{"formula": "interstitial fluorine in amorphous InGaZnO4 quenched at 270 K/ps", "case": "charge -1, as a fluoride ion, with F bonded to Zn at 1.99 Å, In at 2.09 Å, Zn at 2.36 Å", "xc": "DFT (r2SCAN)", "remark": "a learned potential made the glass", "highest harmonic frequency from a partial Hessian of the defect atoms only [cm-1]": 483, "Bader effective charge of that F [e]": -0.80}
{"formula": "F on O's site in amorphous Ga-Zn oxide (Ga:Zn = 5:1)", "case": "charge -1, as a fluoride ion, with two electrons trapped near it, with F bonded to Ga at 1.99 Å, Zn at 2.21 Å", "xc": "DFT (r2SCAN)", "remark": "a learned potential made the glass; the ion has left its site, so it's more like an interstitial near a neutral vacancy", "highest harmonic frequency from a partial Hessian of the defect atoms only [cm-1]": 349, "Bader effective charge of that F [e]": -0.82}
{"formula": "fluorine interstitial (F_i) in a-In-Ga-Zn-O with In:Ga:Zn = 1:3:2", "case": "charge -1, as a fluoride ion, with F bonded to Zn at 2.04 Å, Ga at 2.20 Å, In at 2.51 Å", "xc": "DFT (r2SCAN)", "remark": "a learned potential made the glass", "highest harmonic frequency from a partial Hessian of the defect atoms only [cm-1]": 312, "Bader effective charge of that F [e]": -0.81}
{"formula": "oxygen interstitial (O_i) in a-In-Ga-Zn-O with In:Ga:Zn = 3:2:1", "case": "charge -2, as an oxide ion, with O bonded to Ga at 1.84 Å, Zn at 1.92 Å, In at 2.15 Å", "xc": "DFT (r2SCAN)", "remark": "a learned potential made the glass", "highest harmonic frequency from a partial Hessian of the defect atoms only [cm-1]": 638, "Bader effective charge of that O [e]": -1.30}
{"formula": "oxygen interstitial (O_i) in a-In-Ga-Zn-O with In:Ga:Zn = 2:1:3", "case": "charge -2, as an oxide ion, with O bonded to Ga at 1.86 Å, Zn at 1.91 Å, Zn at 2.01 Å", "xc": "DFT (r2SCAN)", "remark": "a learned potential made the glass", "highest harmonic frequency from a partial Hessian of the defect atoms only [cm-1]": 568, "Bader effective charge of that O [e]": -1.32}
{"formula": "interstitial oxygen in amorphous indium zinc oxide (In:Zn = 2:1)", "case": "charge -2, as an oxide ion, with O bonded to Zn at 1.97 Å, In at 2.12 Å, In at 2.16 Å, Zn at 2.26 Å", "xc": "DFT (r2SCAN)", "remark": "a learned potential made the glass", "highest harmonic frequency from a partial Hessian of the defect atoms only [cm-1]": 516, "Bader effective charge of that O [e]": -1.27}
{"formula": "N occupying the oxygen site in amorphous 4:2:3 In-Ga-Zn oxide", "case": "charge -1, as a nitride ion, with N bonded to Ga at 1.89 Å, Zn at 1.91 Å, Ga at 2.07 Å, In at 2.13 Å", "xc": "DFT (r2SCAN)", "remark": "a learned potential made the glass", "highest harmonic frequency from a partial Hessian of the defect atoms only [cm-1]": 704, "Bader effective charge of that N [e]": -1.59}
{"formula": "F occupying the oxygen site in amorphous 2:1:2 In-Ga-Zn oxide", "case": "charge -1, as a fluoride ion, with two electrons trapped near it, with F bonded to Zn at 2.11 Å, In at 2.13 Å, In at 2.31 Å", "xc": "DFT (r2SCAN)", "remark": "a learned potential made the glass; in a larger cell the conduction band may take its electrons", "highest harmonic frequency from a partial Hessian of the defect atoms only [cm-1]": 388, "Bader effective charge of that F [e]": -0.80}
{"formula": "N on O's site in amorphous In-Ga-Zn oxide (In:Ga:Zn = 10:1:1)", "case": "charge -1, as a nitride ion, with N bonded to Zn at 1.98 Å, In at 2.08 Å, In at 2.11 Å, In at 2.25 Å", "xc": "DFT (r2SCAN)", "remark": "a learned potential made the glass", "highest harmonic frequency from a partial Hessian of the defect atoms only [cm-1]": 633, "Bader effective charge of that N [e]": -1.50}
{"formula": "interstitial fluorine in amorphous indium gallium oxide (In:Ga = 3:1)", "case": "defect charge -1, fluoride anion with one Ga–F bond of 2.02 Å and two In–F bonds of 2.40 and 2.43 Å", "xc": "DFT (r2SCAN)", "remark": "a learned potential made the glass", "highest harmonic frequency from a partial Hessian of the defect atoms only [cm-1]": 329, "Bader effective charge of that F [e]": -0.80}
{"formula": "Cl on O's site in amorphous In-Ga-Zn oxide (In:Ga:Zn = 4:1:1)", "case": "charge -1, as a chloride ion, with two electrons trapped near it, with Cl bonded to In at 2.59 Å, Zn at 2.59 Å, In at 2.67 Å, In at 2.84 Å", "xc": "DFT (r2SCAN)", "remark": "a learned potential made the glass; in a larger cell the conduction band may take its electrons", "highest harmonic frequency from a partial Hessian of the defect atoms only [cm-1]": 230, "Bader effective charge of that Cl [e]": -0.66}
{"formula": "substitutional fluorine impurity (F_O) in an amorphous oxide of In and Ga in the atomic ratio 1:5", "case": "charge +1, as a fluoride ion, with F bonded to Ga at 1.90 Å, Ga at 2.11 Å, In at 2.27 Å", "xc": "DFT (r2SCAN)", "remark": "a learned potential made the glass", "highest harmonic frequency from a partial Hessian of the defect atoms only [cm-1]": 443, "Bader effective charge of that F [e]": -0.78}
{"formula": "interstitial oxygen in amorphous gallium zinc oxide (Ga:Zn = 2:1)", "case": "charge -2, as an oxide ion, with O bonded to Ga at 1.81 Å, Zn at 1.95 Å, Ga at 2.06 Å", "xc": "DFT (r2SCAN)", "remark": "a learned potential made the glass", "highest harmonic frequency from a partial Hessian of the defect atoms only [cm-1]": 618, "Bader effective charge of that O [e]": -1.32}
{"formula": "substitutional nitrogen impurity (N_O) in an amorphous oxide of Ga and Zn in the atomic ratio 1:2", "case": "charge -1, as a nitride ion, with N bonded to Zn at 1.89 Å, Zn at 1.91 Å, Zn at 1.93 Å, Zn at 1.96 Å", "xc": "DFT (r2SCAN)", "remark": "a learned potential made the glass", "highest harmonic frequency from a partial Hessian of the defect atoms only [cm-1]": 712, "Bader effective charge of that N [e]": -1.51}
{"formula": "F on O's site in amorphous In-Ga oxide (In:Ga = 1:2)", "case": "charge +1, as a fluoride ion, with F bonded to Ga at 2.00 Å, In at 2.22 Å", "xc": "DFT (r2SCAN)", "remark": "a learned potential made the glass", "highest harmonic frequency from a partial Hessian of the defect atoms only [cm-1]": 384, "Bader effective charge of that F [e]": -0.81}
{"formula": "Cl on O's site in amorphous In-Zn oxide (In:Zn = 1:3)", "case": "charge -1, as a chloride ion, with two electrons trapped near it, with Cl bonded to Zn at 2.43 Å, Zn at 2.62 Å, Zn at 2.70 Å, Zn at 2.75 Å", "xc": "DFT (r2SCAN)", "remark": "a learned potential made the glass; the ion has left its site, so it's more like an interstitial near a neutral vacancy; in a larger cell the conduction band may take its electrons", "highest harmonic frequency from a partial Hessian of the defect atoms only [cm-1]": 247, "Bader effective charge of that Cl [e]": -0.70}
{"formula": "interstitial oxygen in amorphous indium zinc oxide (In:Zn = 5:1)", "case": "charge -2, as an oxide ion, with O bonded to Zn at 1.90 Å, Zn at 1.94 Å, In at 2.02 Å", "xc": "DFT (r2SCAN)", "remark": "a learned potential made the glass; in a larger cell the conduction band may take its electrons", "highest harmonic frequency from a partial Hessian of the defect atoms only [cm-1]": 623, "Bader effective charge of that O [e]": -1.24}
{"formula": "substitutional fluorine impurity (F_O) in an amorphous oxide of In and Zn in the atomic ratio 1:5", "case": "+1 charge state, F as fluoride coordinated to three Zn atoms at 2.05, 2.07 and 2.16 Å", "xc": "DFT (r2SCAN)", "remark": "a learned potential made the glass", "highest harmonic frequency from a partial Hessian of the defect atoms only [cm-1]": 352, "Bader effective charge of that F [e]": -0.81}
{"formula": "Cl occupying the oxygen site in amorphous 1:1:2 In-Ga-Zn oxide", "case": "charge +1, as a chloride ion, with Cl bonded to Zn at 2.37 Å, In at 2.55 Å, Zn at 2.61 Å, In at 2.63 Å", "xc": "DFT (r2SCAN)", "remark": "a learned potential made the glass", "highest harmonic frequency from a partial Hessian of the defect atoms only [cm-1]": 293, "Bader effective charge of that Cl [e]": -0.64}
{"formula": "oxygen interstitial in a-Ga2O3", "case": "charge -2, as an oxide ion, with O bonded to Ga at 1.86 Å, Ga at 1.88 Å, Ga at 2.01 Å", "xc": "DFT (r2SCAN)", "remark": "a learned potential made the glass", "highest harmonic frequency from a partial Hessian of the defect atoms only [cm-1]": 703, "Bader effective charge of that O [e]": -1.33}
{"formula": "F occupying the oxygen site in amorphous 3:1:1 In-Ga-Zn oxide", "case": "+1 charge state, F as fluoride coordinated to three In atoms at 2.20, 2.26 and 2.47 Å", "xc": "DFT (r2SCAN)", "remark": "a learned potential made the glass", "highest harmonic frequency from a partial Hessian of the defect atoms only [cm-1]": 355, "Bader effective charge of that F [e]": -0.81}
{"formula": "Cl occupying the oxygen site in amorphous 2:1:1 In-Ga-Zn oxide", "case": "charge -1, as a chloride ion, with two electrons trapped near it, with Cl bonded to In at 2.61 Å, In at 2.70 Å, In at 2.76 Å, In at 2.92 Å, In at 2.96 Å", "xc": "DFT (r2SCAN)", "remark": "a learned potential made the glass; the ion has left its site, so it's more like an interstitial near a neutral vacancy; in a larger cell the conduction band may take its electrons", "highest harmonic frequency from a partial Hessian of the defect atoms only [cm-1]": 296, "Bader effective charge of that Cl [e]": -0.70}
{"formula": "F occupying the oxygen site in amorphous 2:2:1 In-Ga-Zn oxide", "case": "charge -1, as a fluoride ion, with two electrons trapped near it, with F bonded to In at 2.10 Å, In at 2.24 Å", "xc": "DFT (r2SCAN)", "remark": "a learned potential made the glass; in a larger cell the conduction band may take its electrons", "highest harmonic frequency from a partial Hessian of the defect atoms only [cm-1]": 403, "Bader effective charge of that F [e]": -0.79}
{"formula": "N occupying the oxygen site in amorphous 5:1:3 In-Ga-Zn oxide", "case": "charge -1, as a nitride ion, with N bonded to Ga at 1.91 Å, Zn at 2.00 Å, In at 2.18 Å, In at 2.20 Å", "xc": "DFT (r2SCAN)", "remark": "a learned potential made the glass", "highest harmonic frequency from a partial Hessian of the defect atoms only [cm-1]": 661, "Bader effective charge of that N [e]": -1.55}